DFT results

[Hartree-Fock] B2Cu2SSeTe2 [#5] (remark: doubtful: it includes the strain energy of another functional's geometry): formation energy referenced to the C2 phases of Cu2B2SSe3 and Cu2B2STe3 = 8.410 meV atom⁻¹